Simulation summary

Ba2GaNbO6 in Fm-3m by r²SCAN => atomic volume 13.1 Å^3/atom
Ca-Cu compound CaCu in #166 by rSCAN => N(E) within ~0.2 eV of E$_F$ 0.560 states/eV per atom